Calculated properties

wurtzite AlN in P63mc, Ti on Al's site next to interstitial H, charge 0
functional: DFT-r2SCAN
Bader charge of N (mean over 3 atoms 1.9 Å from the defect's centre): -2.14 e
Bader charge of Al (mean over 2 atoms 2.3 Å from the defect's centre): 2.41 e
Bader charge of Al (mean over 2 atoms 2.7 Å from the defect's centre): 2.40 e
Bader charge of N (mean over 3 atoms 2.9 Å from the defect's centre, the lower in value of 2 sorts there): -2.38 e
Bader charge of N (one atom 2.9 Å from the defect's centre, the higher in value of 2 sorts there): -2.23 e
Bader charge of Al (one atom 3.3 Å from the defect's centre): 2.40 e

amorphous HfO₂ sandwiched between TiN(111) electrodes with 5.2 additional O atoms/nm², N atom (bonded to 6 Ti at 2.12 to 2.16 Å; 3.6 Å into the electrode from the electrode's outer plane) in a stack
functional: DFT-r2SCAN
remark: one small model of the interface; the stack has a lower, rebuilt form
Bader charge of N (ground state): -1.81 e

beta-trisilicon tetranitride, boron-phosphorus pair (BSi–PSi), charge 0
functional: DFT-r2SCAN
Bader charge of N (one atom 3.0 Å from the defect's centre): -2.23 e
Bader charge of Si (mean over 2 atoms 3.2 Å from the defect's centre): 3.08 e
Bader charge of Si (one atom 3.8 Å from the defect's centre): 3.08 e
Bader charge of Si (one atom 4.2 Å from the defect's centre): 3.08 e
Bader charge of Si (one atom 4.4 Å from the defect's centre): 3.08 e

bare (111)-oriented iridium surface, N atom (bonded to 2 C and Ta; N-C 1.45 to 1.47 Å, N-Ta 2.06 Å) of intact adsorbed Ta(NMe2)5, coverage 0.98 per nm²
functional: r2SCAN on r2SCAN+rVV10 geometries
remark: partly dissociated, with a bond stretched by over 18%
Bader charge of N (ground state): -1.18 e
Bader charge of N (with the core hole, counting its charge): -1.16 e
adsorbate's gain of Bader electrons with the core hole (which overstates the charge transfer): 0.74